one Ni atom on free-standing monolayer 1H-MoSe2 with two Se vacancies, one in each face and as close as they can be / RPBE on r2SCAN+rVV10 geometries (remark: the same calculation in r2SCAN+rVV10 missed its lab check) / maximum binding energy over all sites, relative to the free atom (positive = bound): 3.33 eV / ΔE<sub>min</sub> (ref. adatom on pristine sheet): -1.07 eV
amorphous InGaZnO4 of low density (4.75 g/cm³), Zn atom (bonded to 3 O; 2.52 Å from the defect) at interstitial H (charge -1; as a hydroxyl; nearest metals Zn at 2.5 Å, Zn at 2.5 Å, Zn at 3.2 Å, Ga at 3.6 Å and In at 3.6 Å) / LAK on r2SCAN geometries (remark: such values missed their lab check; a learned potential made the glass; metals trap two of the electrons, and in HSE06 such forms are almost never as stable as charge +1) / QCC C_Q for Zn-67: 25.4 MHz
NH<sub>3</sub>(ads) on Ru(0001) precovered with cyclopentadienyl (Cp) groups at 1.3 per nm², 1.59 nm² cell / rev-vdW-DF2 / adsorbate net charge from Bader charge analysis: 0.11 e / change in surface work function after adsorption: -0.41 eV / highest adsorbate normal-mode frequency (harmonic approximation): 3425 1/cm
β-Si3N4 (space group P63/m), H migration by the interstitial mechanism, path: the lowest for long-range travel along one line, charge +1 / r2SCAN (remark: not checked against measurements) / migration energy: 1.23 eV / volume of migration, defined as +∂E<sub>m</sub>/∂p: -0.9 Å^3 / slope of migration energy vs. tensile biaxial strain in the (001) plane: 11 meV/% / (∂E<sub>m</sub>/∂ε)_min over orientations, uniaxial stress along [100], tension positive: -31 meV/% / maximum strain derivative of the migration barrier over orientations, uniaxial stress along [100] (tensile strain positive): 36 meV/%
the gas-phase dissociative ionization e⁻ + SiF4(PMe3) → SiF3(PMe3)⁺ + F + 2 e⁻ / ωB97M-V//ωB97X-D3(BJ) (remark: not checked against measurements) / thermodynamic threshold (T = 0 K): 11.40 eV
zinc selenide (ZnSe) (space group F-43m), Co replacing Zn at the coherent twin interface with (111) twin plane, a rotation twin, charge 0 / r2SCAN / magnetic moment of the cobalt atom on the lattice site closest to the fault: 2.47 μ_B / magnetic moment of Co far from the fault: 2.47 μ_B
gaseous TiCpH, name: (cyclopentadienyl)hydridotitanium / ωB97X-D3(BJ) / q<sub>Hirshfeld</sub>(Ti): 0.34 e / Hirshfeld partial charge on the cyclopentadienyl (Cp) ligand: -0.11 e / Hirshfeld charge on the terminal H atom bonded to the central Ti: -0.24 e / Hirshfeld N<sub>α</sub> − N<sub>β</sub> for the Ti atom: 1.83 / Hirshfeld spin on Cp: 0.17 / Hirshfeld spin population of the monatomic H ligand on the central Ti: 0.00
the gas-phase dissociative electron attachment e⁻ + MoOBr → MoO⁻ + Br / r2SCAN-D4//ωB97X-D3(BJ) (remark: not checked against measurements; a ground state's spin is unsure) / thermodynamic threshold (T = 0 K): 3.24 eV
gaseous Ru(CO)3(tBu-dad)⁻, doublet, anion of: tricarbonyl(1,4-di-tert-butyl-1,4-diazabutadiene)ruthenium / ωB97X-D3(BJ) / highest integrated spin density on one carbonyl ligand (Hirshfeld partitioning): 0.04 / Hirshfeld spin population on the 1,4-di-tert-butyl-1,4-diazabutadiene ligand: 0.89
2H-MoS2 (space group P63/mmc), Cr on Mo's site / r2SCAN+rVV10 / number of unpaired electrons per defect of charge 0: 0.0 / number of unpaired electrons per defect of charge -1: 1 / μ_Cr in the PAW sphere at defect charge state q = -1: 1.48 μ_B
O-site N dopant in amorphous InGaZnO (In/Ga/Zn = 4/2/3), at an O site originally bonded to Ga at 1.88 Å, Zn at 2.05 Å, Zn at 2.06 Å, In at 2.41 Å / r2SCAN (remark: a learned potential made the glass; not checked against measurements, and a related check on crystals missed; a single hole may be bound too weakly; one site in one model) / (+/0) donor level below the conduction band: 0.94 eV / (0/−) acceptor level below the conduction band: 1.04 eV / (+/0) donor level above the valence band: 0.32 eV / (0/−) acceptor level above the valence band: 0.21 eV
hydroxylated (-111) surface of monoclinic HfO<sub>2</sub> with 2.3 terminal and 2.3 bridging OH groups per nm², C atom (bonded to 3 H and C) of intact adsorbed BuOH, coverage 0.76 per nm² / r2SCAN on r2SCAN+rVV10 geometries / initial-state Bader charge of C (no core hole): 0.07 e / Bader charge on C in the core-hole state, including the charge of the hole: -1.09 e / increase in the adsorbate's Bader electron population with the core hole (an overestimate of the charge transfer): 0.07